Calculated properties

- MgS₄Zn₃ in Pmm2, orthorhombic, +2% biaxial strain in the (001) plane: DFT-LDA electron effective mass 0.18 m_e
- B₅CY in P4mm, tetragonal: MACE-MPA-0 (machine-learned potential) formation energy -0.34 eV/atom
- CSn in Fm3̄m, cubic: DFT (PBEsol) density 8.131 g/cm³, mean distance to the nearest neighbour 2.372 Å, lattice constant a 4.744 Å, mean distance from the Sn site to its 6 nearest neighbours 2.372 Å
- Ca₃Hg₂ in P4/mbm, tetragonal, -0.75% biaxial strain in the (110) plane: DFT (r2SCAN) (remark: doubtful) density of states within about 0.2 eV of the Fermi level 0.769 states/eV per atom
- CuRh in P6̄m2, hexagonal: DFT (PBE) magnetic moment 0.15 μB/atom
- Al₂CoPt in Fm3̄m, cubic: SevenNet-0 (machine-learned potential) (remark: without LO-TO splitting) highest zone-center phonon 246 cm-1
- Bi₂GeTe₄, 2D sheet: DFT (PBEsol) (remark: doubtful) ionization potential 5.22 eV
- HfSi₄Zr₃ in Pm, monoclinic: DFT (PBEsol) mean distance from the Zr site to its 7 nearest neighbours 2.761 Å
- Ga₅N₆Sc in P3m1, trigonal: DFT (r2SCAN) mean electronic relative permittivity 5.777, long-wavelength refractive index (mean over directions) 2.404
- MoPtSi in F4̄3m, cubic, on the lattice of MoNiSi: DFT (r2SCAN) density of states within about 0.2 eV of the Fermi level 0.888 states/eV per atom, mean Fermi velocity 3.109 10⁵ m/s
- BaO₆SrTi₂ in P4mm, tetragonal, -1.5% biaxial strain in the (001) plane: DFT (PBEsol) lattice constant a 3.870 Å, lattice constant c 8.074 Å, density 5.722 g/cm³, mean distance to the nearest neighbour 2.057 Å, shortest distance from Sr to its first shell of neighbours 2.667 Å, longest distance from Sr to its first shell of neighbours 2.840 Å
- Al₁₀CoTa in R3̄, rhombohedral, -2.4% biaxial strain in the (0001) plane, other dimensions held: PET-MAD-S 1.6 (machine-learned potential) energy relative to the unstrained cell 13.42 meV/atom, mean in-plane stress, positive in tension -6.455 GPa
- perovskite CdO₃Sn: PBE+D3(BJ) energy relative to the Cm structure -93.17 meV/atom
- Bi₃In₅ in I4/mcm, tetragonal: DFT (r2SCAN) lattice constant a 8.404 Å, lattice constant c 13.11 Å, density 8.617 g/cm³, mean distance to the nearest neighbour 3.208 Å, shortest distance from In to its first shell of neighbours 3.175 Å, longest distance from In to its first shell of neighbours 3.886 Å [experiment: a = 8.544, c = 12.68 Å (tetragonal)]
- HIKLi in P4mm, tetragonal, +3% biaxial strain in the (100) plane, other dimensions held: DFT-LDA theoretical band gap 3.40 eV
- CsLiTaNbO6 in R3m: DFT (PBEsol) volume 13.4 Å³/atom